Calculated properties

Formula & Space group & Case & Theory & Calculated E$_{gap}$ [eV] \\
\hline
Fe$_3$Pt$_4$Ni$_2$ & C2/m, No. 12 & (100)-oriented surface, slab thickness = 3.9 Å & PBEsol+DMFT & 0.00 \\
ordered In$_{0.5}$Ga$_{0.5}$Se$_{0.25}$S$_{0.75}$ & Fmm2, No. 42 & - & DFT-HSE06 & 0.41 \\